First-principles data

According to HSE06, the complex formed by a Si dopant on a Hf site and a F dopant on an O site (Si_Hf–F_O) in hafnium oxide (Pca21, orthorhombic) (charge 0, spin 1/2, on the O site with 3 Hf at a mean 2.10 Å, about C1 symmetry, nucleus: O with 1 Si at 1.72 Å and 3 Hf at 2.27 to 2.33 Å, 1.72 Å from the atom with the most spin) (remark: this charge is never the stable one; the electron may be partly the host's own) has a ¹⁷O HFC principal value Aii (lowest in magnitude) of -49.9 MHz, a principal component of A(¹⁷O) with the second-largest magnitude of -50.0 MHz, a principal component of A(¹⁷O) with the largest absolute value of -74.2 MHz and a core correction A1c to the ¹⁷O Fermi-contact hyperfine coupling of 5.45 MHz. According to HSE06, interstitial Ru in α-Al2O3 (R-3c) (charge -1, spin 1/2, about C1 symmetry, nucleus: O with 4 Al at 1.88 to 2.11 Å and 1 Ru at 2.52 Å, 2.52 Å from the atom with the most spin) (remark: this charge is never the stable one) has a ¹⁷O HFC principal value Aii (lowest in magnitude) of -27.7 MHz, a principal component of A(¹⁷O) with the second-largest magnitude of -28.0 MHz, a principal component of A(¹⁷O) with the largest absolute value of -39.3 MHz and a core correction A1c to the ¹⁷O Fermi-contact hyperfine coupling of 2.39 MHz. At the HSE06 level, an Os dopant on a Zr site (Os_Zr) in m-zirconia (charge 0, spin 1, about C1 symmetry, nucleus: O with 1 Os at 1.92 Å and 2 Zr at 2.08 to 2.22 Å, 1.92 Å from the atom with the most spin) shows a ¹⁷O HFC principal value Aii (lowest in magnitude) of 7.39 MHz, a principal component of A(¹⁷O) with the second-largest magnitude of -9.39 MHz, a principal component of A(¹⁷O) with the largest absolute value of -14.8 MHz and a core correction A1c to the ¹⁷O Fermi-contact hyperfine coupling of 8.67 MHz. At the HSE06 level, a Ge dopant on a Hf site (Ge_Hf) in zircon-type hafnium silicate (charge +1, spin 1/2, about C1 symmetry, nucleus: O with 1 Si at 1.64 Å and 2 Hf at 2.15 to 2.24 Å, 2.53 Å from the atom with the most spin) shows a ¹⁷O HFC principal value Aii (lowest in magnitude) of 0.68 MHz, a principal component of A(¹⁷O) with the second-largest magnitude of 1.26 MHz, a principal component of A(¹⁷O) with the largest absolute value of -56.4 MHz and a core correction A1c to the ¹⁷O Fermi-contact hyperfine coupling of 15.9 MHz. According to HSE06, the complex formed by a Mg dopant on a Ga site and a Fe dopant on a Ga site (Mg_Ga–Fe_Ga) in β-gallium oxide (charge 0, spin 2, on the Ga site with 6 O at a mean 2.00 Å and the Ga site with 6 O at a mean 2.00 Å, about C1 symmetry, nucleus: O with 1 Fe at 1.79 Å, 1 Ga at 1.88 Å and 1 Mg at 2.13 Å, 1.79 Å from the atom with the most spin) has a ¹⁷O HFC principal value Aii (lowest in magnitude) of 4.47 MHz, a principal component of A(¹⁷O) with the second-largest magnitude of -10.7 MHz, a principal component of A(¹⁷O) with the largest absolute value of -17.3 MHz and a core correction A1c to the ¹⁷O Fermi-contact hyperfine coupling of 1.80 MHz. According to HSE06, the complex formed by a F dopant on an O site and a F dopant on an O site (F_O–F_O) in HZO (Pc, monoclinic) (polar orthorhombic phase, Hf and Zr in alternate (001) planes, charge -1, spin 1/2, on the O site with 1 Hf and 2 Zr at a mean 2.11 Å and the O site with 1 Hf and 2 Zr at a mean 2.11 Å, about C1 symmetry, nucleus: O with 2 Hf at 2.04 to 2.07 Å and 2 Zr at 2.18 to 2.83 Å, 2.18 Å from the atom with the most spin) (remark: this charge is never the stable one) has a ¹⁷O HFC principal value Aii (lowest in magnitude) of 0.06 MHz, a principal component of A(¹⁷O) with the second-largest magnitude of -1.45 MHz, a principal component of A(¹⁷O) with the largest absolute value of -17.8 MHz and a core correction A1c to the ¹⁷O Fermi-contact hyperfine coupling of 3.48 MHz. At the HSE06 level, S on O's site next to interstitial O in α-quartz SiO2 (P3221) (charge -1, spin 1/2, about C1 symmetry, nucleus: O with 2 Si at 1.59 to 1.77 Å, part of the defect, 2.4 Å from the atom with the most spin) (remark: this charge is never the stable one) shows a ¹⁷O HFC principal value Aii (lowest in magnitude) of -8.17 MHz, a principal component of A(¹⁷O) with the second-largest magnitude of -8.44 MHz, a principal component of A(¹⁷O) with the largest absolute value of -105 MHz and a core correction A1c to the ¹⁷O Fermi-contact hyperfine coupling of 27.2 MHz.